First-principles data

With DFT-PBEsol, we obtain for the thorium rhodium arsenide ThRhAs (space group F-43m, No. 216) an onset of strong absorption (10 per μm) of 1.276 eV, a reflectance at 589 nm of 37.61 %, a refractive index at 589 nm of 2.841, an extinction coefficient at 589 nm of 1.860, a refractive index at 193 nm of 1.751 and an extinction coefficient at 193 nm of 2.814.